Computed values

a-Ga-Zn-O (cation ratio Ga:Zn = 1:1), O atom (bonded to 2 Ga and 1 Zn; 3.00 Å from the defect) at interstitial H (charge +1; as a hydroxyl; nearest metals Ga at 2.4 Å, Ga at 2.4 Å, Zn at 2.5 Å, Zn at 2.6 Å and Zn at 2.9 Å); LAK on r²SCAN geometries (remark: such values missed their lab check; a learned potential made the glass); ¹⁷O quadrupolar coupling constant C_Q -5.20 MHz
the aqueous cleavage of the Si-Ge bond of SiF3-Ge(SiH3)3 (a cluster model of SiGe) by water, 3 further explicit waters, in pure water, associative path; r²SCAN-D4/SMD//B3LYP-D4 (remark: this method missed its lab check; in ωB97M-V/SMD it lies below a neighboring minimum, so is no barrier from that side); free energy of the H-transfer transition state TS3 relative to the isolated reactants at 25 °C 13.0 kJ mol⁻¹
amorphous SiO₂ with a surface OH density of 4.1 nm⁻², band of the antisymmetric Si-C stretch of CH3 bonded to Si (mixed with the skeletal bend at Si bonded to two C and two O; rock of CH3 bonded to Si; one mode per cell) at the reacting site after the step O-H* + SiMe3(OEt) → O-SiMe2(OEt)* + CH4, lateral cell size 1.5 nm²; rev-vdW-DF2 (remark: not checked against measurements; one small patch, and a learned potential made the glass; the product may have lower forms); infrared intensity per cell for polarization perpendicular to the surface 1.1 km/mol
otherwise clean Ge(001)-(2×1) surface, reaction Si2H5* → SiH(SiH3)* + H* (decomposition of an adsorbed fragment; the group's H moves to a surface Ge atom that is bonded to its site, and its Si atom bonds to a surface Ge atom that is bonded to its site) at neighbouring atoms of two dimers in one row (Ge-Si2H5 and Ge-H), 2.56 nm² slab cell; transition-state theory on r²SCAN+rVV10 (remark: this method missed its lab check on barriers; a state with two lone dangling bonds may have a lower, spin-polarized form); lg(k/s⁻¹), path start → TS, at 300 °C 7.7; lg(k/s⁻¹), path start → TS, at 400 °C 8.5; lg(k/s⁻¹), path start → TS, at 500 °C 9.1
amorphous Al2O3 on amorphous In3GaZn2O8, W on In's site with added H (charge +4; 7.1 Å into the amorphous In3GaZn2O8 from the interface; nearest its centre are O at 0.9 Å, W at 1.5 Å and H at 1.5 Å) in a stack; PBEsol on HSE06 geometries (remark: atoms' shifts narrowly missed their lab check; one small model of the interface; includes a wider rearrangement of the stack); defect-induced In 3d XPS binding energy shift in the initial-state approximation for the one atom of the higher-valued of 2 types located 2.8 Å from the center of the defect 1.25 eV; initial-state O 1s core-electron binding energy shift (ΔCEBE) induced by the defect on one atom lying 2.9 Å from its centre, the lower in value of 2 classes at that radius 0.86 eV; defect-induced O 1s XPS binding energy shift in the initial-state approximation for the one atom of the higher-valued of 2 types located 2.9 Å from the center of the defect 1.59 eV; initial-state shift in the 1s binding energy of one oxygen atom caused by the defect centered 3.3 Å away 1.00 eV; initial-state shift in the 2p binding energy of one zinc atom caused by the defect centered 3.4 Å away 1.24 eV; initial-state shift in the 1s binding energy of one oxygen atom caused by the defect centered 3.4 Å away 1.35 eV
a-Ga-Zn-O (cation ratio Ga:Zn = 5:1), O atom (bonded to 3 Ga; 3.63 Å from the defect) at interstitial H (charge +1; as a hydroxyl; nearest metals Ga at 2.3 Å, Ga at 2.4 Å, Ga at 2.7 Å, Ga at 2.9 Å and Ga at 3.1 Å); LAK on r²SCAN geometries (remark: such values missed their lab check; a learned potential made the glass); ¹⁷O quadrupolar coupling constant C_Q 4.38 MHz
aqueous conversion of [Fe(NO3)(OH)(H2O)4] (octahedral, quintet, ligand bound by 1 O) to [Fe(NO3)(OH)(H2O)2] (trigonal bipyramidal, quintet, ligand bound by 2 O), balanced by liquid water; ligand, in any protonation state: nitrate; ωB97M-V/SMD//B3LYP-D4 with no outer waters (remark: not checked against measurements); standard Gibbs energy difference (products − reactants) at 25 °C -0.6 kJ mol⁻¹
a-In-Ga-O (cation ratio In:Ga = 3:1), In atom (bonded to 5 O; 3.21 Å from the defect) at interstitial H (charge -1; as H on metal; nearest metals In at 1.8 Å, In at 1.9 Å, In at 2.9 Å, In at 3.2 Å and In at 3.3 Å); LAK on r²SCAN geometries (remark: such values missed their lab check, which had only other elements; a learned potential made the glass; usually not the lowest form at this charge); QCC C_Q for In-115 254 MHz
reaction Al(hfac)I2* → Al(hfac)I* + I* on Al/Cu-terminated θ-CuAl2(101), hfac: hexafluoroacetylacetonate; rev-vdW-DF2 (remark: this method puts whole depositions too far uphill); energy change of the surface reaction, each species adsorbed on its own -0.72 eV
clean Cu(100), ordered monolayer of the carboxylic acid C13H23F3O2 (R-COOH → RCOO* + ½ H2, R = 12,12,12-trifluorododecyl), areal density 3.94 nm⁻², 1-molecule supercell; BEEF-vdW on rev-vdW-DF2 geometries (remark: not checked against measurements); monolayer formation energy per molecule from the uncoated substrate and the vapor (negative values favorable) -1.40 eV; bare-substrate work function 4.73 eV
reaction [Sn(C₆H₅N₃)(H₂O)₃]²⁺ ⇌ [Sn(C₆H₅N₃)(OH)(H₂O)₂]⁺ + H⁺ in aqueous solution, ligand, in any protonation state: benzotriazole; r²SCAN-D4/SMD//B3LYP-D4 with no outer waters and a literature proton hydration energy (remark: the same calculation in ωB97M-V/SMD missed its lab check; the method's mean absolute error on like measurements is 4.0 log units); pK_a at 25 °C 0.5
O vacancy with added N near the amorphous SiO₂/amorphous InGaZnO₄ interface, within non-crystalline InGaZnO₄, 6.4 Å from interface no. 1; DFT-HSE06 (remark: one site in one model; the defect moves or rebonds away from this site; includes a wider rearrangement of the stack; an unsure charge correction; this method missed its lab check); +5/+4 trap level above the valence band edge of amorphous InGaZnO₄ 1.61 eV
polar o-phase (Pca21) ZrO₂ (101) film with 8 layers of metal ions and vacuum on both sides, polar axis along c, 1 × (O → 2 Cl) per face per 37 Å² cell, face polarity as cut; r²SCAN+rVV10 (remark: not checked against measurements; the film left that phase as it relaxed, and what it became depends on the search; the bare film is only metastable); ΔE_rxn per O exchanged for 2 Cl (clean-slab reference, HCl consumed, H₂O formed, negative if favored) -3.376 eV
amorphous In-Ga-Zn oxide (In:Ga:Zn = 1:4:1), In atom (bonded to 5 O; to 6 O without the defect; 2.52 Å from the defect) at an O vacancy holding one H (charge +1; as H on metal; the missing O was bonded to 1 In and 2 Ga; nearest metals Ga at 2.1 Å, In at 2.5 Å, Ga at 2.6 Å, Ga at 3.2 Å and Ga at 3.4 Å); DFT-r2SCAN (remark: such values missed their lab check, which had only other elements; a learned potential made the glass); QCC C_Q for In-115 280 MHz; quadrupolar asymmetry parameter ηQ 0.66
gas-phase dissociative ionization e⁻ + Te(tBu)Cl → TeCl + tBu⁺ + 2 e⁻; CCSD(T)//ωB97X-D3(BJ) (remark: not checked against measurements); minimum energy thermochemically required for the reaction at 0 K 8.94 eV
4H-CSi, C_Si-Ga_Si associate, lowest-energy configuration for each charge state; DFT-HSE06 (remark: not checked against measurements); relaxation volume ΔV_rel of the -1 charge state, Fermi energy at the valence band edge -5.6 Å³; relaxation volume in charge state -1 with the Fermi level at the conduction band minimum -6.0 Å³; slope of defect formation energy vs. (001) biaxial tensile strain, charge state -1, Fermi level at VBM 189 meV/%; minimum ∂E_form/∂ε over orientations, uniaxial tension along [100] with lateral relaxation, charge state -1, Fermi level at Ev 72 meV/%; max ∂E_form/∂ε for [100] uniaxial stress, tension positive, maximum taken over orientations, charge state q = -1, εF = VBM 76 meV/%
intermediate in the aqueous cleavage of the Si-N bond of Si(NHSiH3)2(NH2)-NH2 (a cluster model of silicon nitride) by H3PO4 with H3O⁺, 3 further explicit waters, etchant at 1 mol/L, its parts already together, associative path; at this point: adduct; B3LYP-D4/C-PCM; r(Si–N_leaving) 2.008 Å; interatomic distance between Si and O in the new bond 1.781 Å; angle of the new bond relative to the bond to the leaving group 176 deg
(0001) surface of β-Si₃N₄ terminated by NH₂ (6.0 nm⁻²) and NH (6.0 nm⁻²), etch step (*N)2SiF2 + PF5(g) → (*N)SiF3 + *N(PF4) (PF5 breaking the Si-N back bond; once the site has reacted with 1 HF; the site also has a dative bond to *NH2), periodic slab with a lateral area of 1.50 nm²; rev-vdW-DF2//r²SCAN+rVV10 (remark: not checked against measurements); E_ads of the reactant (negative if bound) -0.15 eV; reaction energy from separated reactants to product 0.58 eV
Si-terminated Mo₃Si(110) with 17.7 Si per nm² preadsorbed plus adsorbed atomic Mo, simulation cell of 1.35 nm² in the surface plane; RPBE//rev-vdW-DF2 (remark: the same calculation in rev-vdW-DF2 missed its lab check on clean surfaces; the surface itself rearranges; an adsorbed state may be short-lived; the search may have missed a lower arrangement of the layer); formation energy referenced to solid Mo 0.40 eV; change in adsorption energy relative to the clean surface (positive = weaker binding) -0.70 eV
a-InGaZnO (In:Ga:Zn = 2:3:1), O atom (of a hydroxyl; neighbours Zn at 2.02 Å (which has 4 O), In at 2.19 Å (6 O), In at 2.25 Å (6 O); H at 1.017 Å; 1.02 Å from the defect) at interstitial H (charge +1; as a hydroxyl; nearest metals Ga at 2.5 Å, In at 2.6 Å, Zn at 2.7 Å, In at 2.8 Å and Ga at 2.8 Å), 1 eV smearing, energy calibration from the experimental ZnO peak position; r²SCAN with half a core hole (remark: not checked against measurements; a learned potential made the glass); O K-edge XANES peak height (absolute cross section, peak 1 of 3) 0.86 Mb; σ_abs at O K-edge peak 2 of 3 1.15 Mb; peak absorption cross section σ_peak at the oxygen K edge (3rd peak out of 3) 1.18 Mb
clean rutile TiO₂(110) slab, ordered monolayer of the thiol C11H24OS (R-SH → RS* + H*, R = 11-hydroxyundecyl, H* on a surface anion), areal density 2.61 nm⁻², 1-molecule supercell; rev-vdW-DF2 (remark: sensitive to the slab's thickness); N_gauche in the tails 0 per cell; average number of bonds to the surface 1 per molecule; bond length between the molecule's anchoring S atom and the substrate Ti 2.41 Å
amorphous In-Ga-Zn oxide (In:Ga:Zn = 2:1:3), metal atom (of those within 4 Å) whose 1s level changes most at interstitial H (charge +1); DFT-r2SCAN (remark: such values missed their lab check; a learned potential made the glass; most sites include a lasting rearrangement of the glass); average absolute value of e²qQ/h (C_Q) for ⁶⁷Zn at 13 such sites occupied by zinc 22.3 MHz; ⁶⁷Zn C_Q magnitude (min of 13 Zn sites) 10.9 MHz; maximum magnitude of the ⁶⁷Zn quadrupolar coupling constant C_Q over 13 sites where that atom is Zn 33.3 MHz; site-to-site variation in the absolute ⁶⁷Zn quadrupole coupling constant C_Q (1σ, 13 zinc sites) 7.1 MHz; size of the quadrupole coupling C_Q of ⁶⁷Zn, mean over the 9 sites where it's bonded to 4 O 22.5 MHz; size of the quadrupole coupling C_Q of ⁶⁷Zn, mean over the 4 sites where it's bonded to 5 O 21.8 MHz
cubic TaC (tantalum carbide) (space group Fm3̄m), freestanding NW (wire axis ∥ [110], D = 1.27 nm), periodic Ta₁₈C₁₈ cell of 36 atoms, current parallel to the wire, at 300 K; PBEsol on rescaled r²SCAN geometries (remark: not checked against measurements; functionals differ widely on its moments; its moments gain little, and may vanish with more k-points); ballistic conductance at -0.2 eV relative to the Fermi level 8.49 G₀; ballistic conductance at -0.1 eV relative to the Fermi level 8.66 G₀; ballistic conductance at +0.1 eV relative to the Fermi level 5.84 G₀; ballistic conductance at +0.2 eV relative to the Fermi level 6.63 G₀
α-Al2O3 (space group R-3c), Cl on O's site next to Cl on O's site, charge +1, spin 1/2, about C1 symmetry; r²SCAN on HSE06 geometries (remark: this charge is never the stable one); N↑ − N↓ summed over all Al atoms 0.56 electrons; N↑ − N↓ summed over all Cl atoms 0.00 electrons; N↑ − N↓ summed over all O atoms 0.44 electrons
wurtzite ZnO (space group P63mc), Rh on Zn's site, charge +2, spin 1/2, about Cs symmetry, nucleus: Zn with 4 O at 1.92 to 2.09 Å, 3.0 Å from the atom with the most spin, mean of 2 alike; DFT-HSE06; CQ(⁶⁷Zn) 31.5 MHz; electric field gradient asymmetry parameter 0.22; site spin magnetisation (Voronoi-cell integration) -0.001 electrons; p-orbital spin population in the atom's PAW sphere -0.001 electrons
TiN(111) with a full NH adlayer extending the nitrogen sublattice, B atom (in BCl2; bonded to 2 Cl, and to N of the surface) of the adsorbed product of the step N-H* + BCl3 → N-BCl2* + HCl, surface coverage 1.08 nm⁻²; PBEsol ΔSCF on r²SCAN+rVV10 geometries (remark: not checked against measurements; an idealized termination; the product may have lower forms); work-function-corrected B 1s binding energy shift vs. B with 3 bonded Cl neighbours in BCl₃ vapour (Φ of the adsorbate-free surface added) -5.94 eV
bare Ta(110), ordered monolayer of the sulfonic acid C10H5F17O3S (R-SO3H → RSO3* + ½ H2, R = 1H,1H,2H,2H-perfluorodecyl); optB88-vdW on rev-vdW-DF2 geometries (remark: this kind of calculation missed its lab check); surface coverage that minimizes the energy per molecule (out of 2.61, 3.26 and 3.72) 3.26 molecules/nm²
free-standing ZrO₂ slab (parent phase: monoclinic P21/c, orientation: (001), cation layers: 6), 2×1 cell, bare, 1 Y_Zr + 1 H_i per 54 Å² cell, dopants in the outermost cation layer; r²SCAN+rVV10 (remark: not checked against measurements); effective coordination number averaged over Y sites 4.7; average nearest-neighbor bond length of Y 2.202 Å; mean Bader charge qB of yttrium 2.24 e; shortest yttrium–hydrogen distance 3.08 Å; mean Δ(bond vector) far from dopants 0.01 Å
(101̄0) hexagonal intermetallic AuSn surface (space group P6₃/mmc), NiAs-type structure, 18.9 Å slab, cut between atomic planes 1.26 Å apart, with Sn outermost on both sides, reconstructed in a cell of 4.36 × 11.21 Å, for the Au atom 1.14 Å below the outermost atom; DFT-r2SCAN; net Bader charge -0.68 e; shortest gold-tin distance 2.786 Å
N_O defect near the interface between amorphous HfO₂ and the amorphous InGaZn₄O₇ beneath it, 0.2 Å into the amorphous InGaZn4O7 from interface 2, at a site bonded to 2 Hf + 1 Zn, Fermi level at the VBM of amorphous InGaZn4O7, against N2 molecules and O2 molecules; DFT-HSE06 (remark: one site in one model; not converged with the cell's size; not checked against measurements); formation energy of the +5 charge state -5.30 eV
cubic Rh (space group Fm3̄m), cleavage along a (111) plane doped with Mo at Rh sites, molybdenum sheet concentration 4.0/nm², equivalent to 1 in every 4 primitive planar cells, neutral supercell, split at an interlayer distance of 2.19 Å; DFT-r2SCAN (remark: not checked against measurements; r2SCAN probably overstates the clean faces' magnetism); change in rigid work of separation per Mo atom relative to the pure crystal 0.57 eV; ideal cleavage strength (rigid separation) 36.3 GPa; relative shift of the maximum traction from the pure-crystal value 5.1 %
cubic GaN (gallium nitride) (space group F4̄3m), tensile axis ∥ [110], all other σij = 0; RPBE (remark: not checked against measurements); engineering strain corresponding to the ideal tensile strength 27.5 %